First-principles data

At the r2SCAN ΔSCF on r2SCAN+rVV10 geometries level, a surface O atom (bonded to H and Si, and to Hf of the adsorbate; level with the adsorbate-free surface's top heavy atom) beside the adsorbed product of the step O-HfCl2(OH)* + H2O → O-HfCl(OH)2* + HCl (earlier: HfCl4 binds at O-H and loses Cl as HCl, then H2O replaces the grafted group's Cl with OH, releasing HCl) on α-cristobalite SiO2(101) slab with single (Q3) silanols at a coverage of 4.9 nm⁻² (adsorbed at an areal density of 0.61/nm²) (remark: its lab check passed, but had no case like this; the product may have lower forms) shows an E_B(O 1s) (adsorbate-free surface E_vac = 0, calibrated to one experimental line) of 539.69 eV, an O 1s core-level shift with respect to the substrate line of 1.71 eV, an initial-state contribution to the substrate-referenced oxygen 1s binding-energy shift of 1.41 eV and a ΔBE_final(O 1s) vs. substrate peak of 0.30 eV.